DFT results

Formula	Symmetry	Method	ΔEf [eV per atom]
Bi2InSbTe6	Pm	PBE+D3(BJ)	-0.20